compound & space group & case & theory & remark & result \\
\hline
gaseous pyrrolidine & - & C atom (bonded to 2 H and 2 C; one of 2 alike), isolated molecule & r2SCAN ΔSCF on r2SCAN+rVV10 geometries & - & C 1s binding energy (referenced to the vacuum level, calibrated to one measured line) 290.44 eV; shift in C 1s core ionisation energy relative to carbon attached to 4 H in CH$_{4}$ gas -0.40 eV; initial-state C 1s chemical shift referenced to C bonded to 4 H atoms in the free CH$_{4}$ molecule 0.40 eV; final-state term of ΔBE(C 1s) vs. gas-phase CH$_{4}$ (reference C bonded to 4 H) -0.80 eV \\
the gas-phase reaction W(CO)5(PEt3) → W(CO)4(PEt3) + CO & - & - & ωB97M-V//PBE0-D3(BJ) & this method missed its lab check & bond dissociation energy at 298 K (as an enthalpy) 181.4 kJ/mol; Gibbs energy change on reaction at 298 K and 1 bar 134 kJ/mol; Gibbs energy change on reaction at 500 K and 1 bar 100 kJ/mol; Gibbs energy change on reaction at 700 K and 1 bar 68 kJ/mol \\
amorphous multicomponent oxide with In, Ga and Zn cations in a mole ratio of 1:2:1 & - & O atom (bonded to 2 In, 1 Ga and 1 Zn; to 1 In, 1 Ga and 1 Zn without the defect; 2.32 Å from the defect) at an O vacancy holding two H (charge 0; as two H on metals; the missing O was bonded to 1 In, 2 Ga and 1 Zn; nearest metals Zn at 1.9 Å, Ga at 2.0 Å, In at 2.2 Å, Ga at 3.0 Å and Ga at 3.2 Å) & r2SCAN meta-GGA & such values missed their lab check; a learned potential made the glass; includes a lasting rearrangement of the glass & nuclear quadrupole coupling constant C_Q of ¹⁷O -2.41 MHz; EFG tensor asymmetry 0.17 \\
MeSO3H adsorbed on bare Co(0001) & - & coverage 1.19 per nm², intact & r2SCAN+rVV10 & at best metastable, as a reacted form is lower in r2SCAN+rVV10 & d$_{min}$(O_ads-Co_surf) 2.10 Å; largest Δr(S–O) upon adsorption -0.037 Å; largest Δr(O–H) upon adsorption 0.034 Å \\
amorphous multicomponent oxide with In, Ga and Zn cations in a mole ratio of 4:2:3 & - & O atom (bonded to 3 In; 2.57 Å from the defect) at interstitial H (charge -1; as a hydroxyl; nearest metals In at 2.3 Å, In at 2.5 Å, Zn at 2.5 Å, In at 2.6 Å and In at 2.8 Å) & r2SCAN meta-GGA & not checked against measurements; a learned potential made the glass; metals trap two of the electrons, and in HSE06 such forms are almost never as stable as charge +1; without the cell's charged background, about 0.2 eV higher per unit of positive charge; with the core hole its sign may differ & initial-state oxygen 1s core-electron binding energy minus its mean value in the film without defects -0.20 eV; change in the atom's initial-state O 1s binding energy on introducing the defect -0.04 eV \\
amorphous InGaZnO4 of low density (5.24 g/cm³) & - & O atom (bonded to 2 In and 2 Zn at 1.99 to 2.25 Å), defect-free, quenched sample 5 & HSE06 on r2SCAN geometries & such values missed their lab check; a learned potential made the glass & nuclear quadrupole coupling constant C_Q of ¹⁷O -1.96 MHz \\
bare (001) face of tetragonal-phase SrTiO$_{3}$, terminated by a SrO plane & - & etch step *OH + *OH → *O + H2O(g) (H2O forming from OH and a neighbouring OH; once the site has reacted with 2 HCl), 1.21 nm² cell & rev-vdW-DF2//r2SCAN+rVV10 & not checked against measurements; a higher saddle may lie on the way; the initial surface may have a lower form; the saddle covers only a later part of the step & activation energy 0.38 eV; maximum energy climb along the path through desorption, from any state to a later one 1.37 eV \\
elemental rhodium (Rh) & Fm-3m & freestanding 0.66-nm-thick (111)-oriented thin film, 3 atomic layers, with 8 N atoms/nm² adsorbed in an ordered layer on the top face & RPBE on rescaled r2SCAN geometries & not checked against measurements & energy of adsorption per nitrogen atom from 1/2 N$_{2}$, negative when bound, neglecting zero-point vibrations 0.38 eV \\